## SnSi5N8 (Pm)
PBEsol+D3(BJ) results
energy of formation: -1.1 eV per atom

## Pt2MgGa2 (Cm)
SG4 results
density of states within about 0.4 eV of the Fermi level: 0.339 states/eV per atom

## PdSeO3, H substituting for O (3-fold site) in a sheet, 1 in 18
DFT (r2SCAN) results
lattice constant a: 6.912 Å
lattice constant b: 6.897 Å
height between the outermost atoms: 4.599 Å
mean distance from the doped site to its 3 nearest neighbours: 2.046 Å
change in area per atom: 1.319 %

## Ti9NbZn2 (P4/mmm), Hf substituting for Ti (site 2 of 4), 1 in 18
DFT (r2SCAN) results
density of states within about 0.4 eV of the Fermi level: 1.214 states/eV per atom

## BaCoO2 (P3121), (10-10) surface, 6.6 Å film
DFT (PBEsol) results
net moment: 0.8 μB per atom

## L12 Ni3Fe (Pm-3m), (311) surface, 4.2 Å film
DFT (LDA) results
net moment: 1.2 μB per atom

## tetragonal zirconium titanium nitride (ZrTi$_3$N$_4$) (I4/mmm), (100) facet, t$_{film}$ = 4.3 Å
hybrid DFT (HSE06) results
remark: doubtful
density of states within about 0.2 eV of the Fermi level: 0.366 states/eV per atom

## tetragonal intermetallic YCu$_4$ (I4/mmm), (001) facet, t$_{film}$ = 6.7 Å
r2SCAN+D3(BJ)-ATM results
surface energy: 1.5 J/m²

## Ca2HfBiO6 (C2/m)
DFT (r2SCAN) results
remark: doubtful: the average over energy may be far from the value at the Fermi level itself, and can even change the other way
density of states within about 0.4 eV of the Fermi level: 0.213 states/eV per atom

## ErCu2In (Fm-3m)
hybrid DFT (HSE06) results
calculated band gap: 0.0 eV

## cubic hafnium ruthenium carbide (Hf$_2$Ru$_6$C) (Fm-3m), (111) facet, t$_{film}$ = 18.3 Å
HISS results
remark: doubtful: it includes the strain energy of another functional's geometry
surface energy: 2.9 J/m²

## hexagonal intermetallic Y$_3$Ir$_2$In$_4$ (P-6)
MS-B86bl results
density of states within about 0.4 eV of the Fermi level: 0.564 states/eV per atom